DFT results

## K3BaCu7S6 (space group C2/m)
HSE06+SOC results
intrinsic conductivity per unit relaxation time (σ/τ) at T = 600 K: 0.00016 ×10¹⁸ per Ω m s
intrinsic conductivity per unit relaxation time (σ/τ) at T = 900 K: 0.010 ×10¹⁸ per Ω m s

## MoAl<sub>3</sub> (space group C2/m)
HSE06+SOC results
intrinsic conductivity per unit relaxation time (σ/τ) at T = 300 K: 0.29 ×10¹⁸ per Ω m s
intrinsic conductivity per unit relaxation time (σ/τ) at T = 600 K: 1.9 ×10¹⁸ per Ω m s
intrinsic conductivity per unit relaxation time (σ/τ) at T = 900 K: 4.3 ×10¹⁸ per Ω m s

## Tl2Se3 (space group C2/c)
r²SCAN+SOC results
remark: The undoped crystal's own electrons and holes change the coefficient by 10 μV/K or more up to 10¹⁸ per cm³ at 600 K and up to 10¹⁹ at 900 K, and the second set's often at heavier doping and lower temperature too. Those values, of which some even have their sign reversed, hang on the gap, and on giving electrons and holes the same relaxation time. r2SCAN usually makes a gap too narrow. HSE06 gives these bands a gap of 0.97 eV
conductivity-to-relaxation-time ratio (undoped, most conductive direction, 600 K): 0.011 ×10¹⁸ per Ω m s
conductivity-to-relaxation-time ratio (undoped, most conductive direction, 900 K): 0.24 ×10¹⁸ per Ω m s
σ<sub>2</sub>/τ (undoped, 600 K): 0.0074 ×10¹⁸ per Ω m s
σ<sub>2</sub>/τ (undoped, 900 K): 0.17 ×10¹⁸ per Ω m s
σ/τ (no doping, third principal direction, T = 600 K): 0.0052 ×10¹⁸ per Ω m s
σ/τ (no doping, third principal direction, T = 900 K): 0.11 ×10¹⁸ per Ω m s

## Er<sub>2</sub>Mo<sub>2</sub>C<sub>3</sub> (space group C2/m)
r²SCAN+SOC results
remark: The undoped crystal's own electrons and holes change the coefficient by 10 μV/K or more up to 10²¹ per cm³ at 300 K, up to 10²¹ at 600 K and up to 10²¹ at 900 K, and the second set's often at heavier doping and lower temperature too. Those values, of which some even have their sign reversed, hang on the overlap, and on giving electrons and holes the same relaxation time. r2SCAN can close a real gap
conductivity-to-relaxation-time ratio (undoped, most conductive direction, 300 K): 240 ×10¹⁸ per Ω m s
conductivity-to-relaxation-time ratio (undoped, most conductive direction, 600 K): 250 ×10¹⁸ per Ω m s
conductivity-to-relaxation-time ratio (undoped, most conductive direction, 900 K): 260 ×10¹⁸ per Ω m s
σ<sub>2</sub>/τ (undoped, 300 K): 170 ×10¹⁸ per Ω m s
σ<sub>2</sub>/τ (undoped, 600 K): 170 ×10¹⁸ per Ω m s
σ<sub>2</sub>/τ (undoped, 900 K): 180 ×10¹⁸ per Ω m s